Within r2SCAN, As6Ni10Sr (Pnma, No. 62) is found to have a calculated band gap of 0.00 eV. Within the study of a defect (r2SCAN, against HSE06's band edges), Pd on Sc's site in Sc2Ti2O7 (C2/m) is found to have a ΔHf of the defect at EF = E_VBM + Eg/2 in its most favorable growth limit of 1.80 eV and a ΔHf of the defect at EF = E_VBM + Eg/2 on its energetically preferred site, in its most favorable growth limit of 1.80 eV. Within r2SCAN+rVV10, GeSbZr (P4/nmm, No. 129) is found to have a total magnetic moment per atom of 0.00 Bohr magnetons per atom. The (100) surface plane of Ca7Ga3N2 (Cmmm, No. 65) was studied in r2SCAN, where its work function Φ equals 2.74 eV. MgTe3Zn2 (Cc, No. 9) was studied in r2SCAN, where its modulus of elasticity in shear equals 20 GPa and its tensile modulus equals 52 GPa. Within r2SCAN, the (11-2) surface plane of Ca4O20Si4Ti3Zr (P-1, No. 2) is found to have a γ_surf of 0.80 J/m^2. Within r2SCAN, Cd4BeTe5 (I-4) is found to have a ρ of 5.65 g/cm³, a formation energy with respect to competing phases of 14 meV per atom and a cohesive energy (E_coh) of 2.48 eV/atom. Within r2SCAN, Ba4CN4 (Pnma, No. 62) is found to have a modulus of elasticity in shear of 16 GPa and a tensile modulus of 42 GPa. AsCeNRu (P4/nmm, No. 129) was studied in r2SCAN+rVV10, where its bulk modulus B equals 109 GPa. The (001) surface plane of chekhovichite (Bi2O11Te4) was studied in r2SCAN, where its γ_surf equals 0.24 J/m^2. Within r2SCAN+rVV10, BeHg3S4 (Pmn2_1, No. 31) is found to have a volume of 22.1 A^3/atom. The (021) surface plane of AsGe3KP2 (Pmc2_1, No. 26) was studied in r2SCAN+rVV10 (remark: perhaps lowered by a distortion), where its γ_surf equals 0.60 J/m^2. Within GW (G0W0@r2SCAN), N2OSi2 (Cmc2_1, No. 36) (start: r²SCAN) is found to have a calculated band gap of 7.60 eV. The neutral point defect V_Se in In2SeTe (P-6m2, No. 187) (Se-rich conditions) was studied in r2SCAN, where its ΔEf equals 2.96 eV. Y3Zr5N8 (R-3m) was studied in r2SCAN, where its modulus of elasticity in shear equals 162 GPa and its tensile modulus equals 392 GPa. OsRuZr2 (Fm-3m, No. 225) was studied in r2SCAN, where its bulk modulus B equals 206 GPa. Interstitial Be in W7Mo (Im-3m) was studied in r2SCAN, where its Be–host binding energy for a single guest atom equals -4.23 eV, its partial atomic volume of a single added Be atom equals 10.9 Å3 and its M_tot(host cell + one Be atom) − M_tot(host cell) equals 0.00 Bohr magnetons. Within r2SCAN, the (211) surface plane of B2 RhY (Pm-3m, No. 221) is found to have a work function Φ of 3.20 eV. HfFe6Ge4Si2 (P6/mmm) was studied in r2SCAN, where its volume equals 13.3 A^3/atom. The point defect Cu_i in As3In4P (P-43m, No. 215) was studied in the study of a defect (r2SCAN+rVV10, against HSE06's band edges), where its ΔHf of the defect at EF = E_VBM + Eg/2 in its most favorable growth limit equals 0.89 eV and its midgap interstitial formation energy E_form relative to the elemental phase equals 0.89 eV. Within r2SCAN, Ag3PTe4 (Pmn21) is found to have a volume of 30.4 A^3/atom. Within r2SCAN, MoO6Sc2 (P321, No. 150) is found to have a bulk modulus B of 168 GPa. Ge3O8Sn (Immm, No. 71) was studied in HSE06 with spin-orbit coupling where it matters, at 300 K, where its conduction-band DOS effective mass from HSE06 equals 0.26 m₀. PdSbTe (P2_13, No. 198) was studied in r2SCAN+rVV10, where its modulus of elasticity in shear equals 37 GPa and its tensile modulus equals 99 GPa.